formula & system & method & remark & thermochemical threshold E$_{th}$(0 K) [eV] \\
\hline
the gas-phase dissociative electron attachment e⁻ + Cu(dmae)2 → Cu(dmae) + dmae⁻ & dmae: 2-dimethylaminoethoxo & PBE0-D3(BJ)//ωB97X-D3(BJ) & not checked against measurements & 2.02 \\
gas-phase dissociative ionization e⁻ + YCl2(NEt2) → YCl(NEt2)⁺ (rearranged) + Cl + 2 e⁻ & - & B2GP-PLYP-D3(BJ)//ωB97X-D3(BJ) & not checked against measurements & 10.88 \\
gas-phase dissociative ionization e⁻ + Te(tBu)Cl → Te(tBu)⁺ + Cl + 2 e⁻ & - & CCSD(T)//ωB97X-D3(BJ) & not checked against measurements & 10.67 \\
the gas-phase dissociative ionization e⁻ + NbF5(PMe3) → NbF4(PMe3)⁺ + F + 2 e⁻ & - & PBE0-D3(BJ)//ωB97X-D3(BJ) & not checked against measurements & 11.79 \\
gas-phase dissociative electron attachment e⁻ + AsMe2(NiPr2) → AsMe2 + NiPr2⁻ & - & r²SCAN-D4//ωB97X-D3(BJ) & not checked against measurements & 1.41 \\
gas-phase dissociative ionization e⁻ + Ge(NH2)(dmamp) → Ge(dmamp)⁺ + NH2 + 2 e⁻ & dmamp: 1-dimethylamino-2-methyl-2-propoxo & B2GP-PLYP-D3(BJ)//ωB97X-D3(BJ) & not checked against measurements & 8.56 \\
gas-phase ion-pair formation e⁻ + Si(OMe)3(dmp) → Si(OMe)3⁻ + dmp⁺ (rearranged) + e⁻ & dmp: 3-dimethylaminopropyl & ωB97M-V//ωB97X-D3(BJ) & not checked against measurements & 7.54 \\
the gas-phase dissociative ionization e⁻ + TeCl(OSiMe3) → TeCl⁺ + OSiMe3 + 2 e⁻ & - & CCSD(T)//ωB97X-D3(BJ) & not checked against measurements & 11.80 \\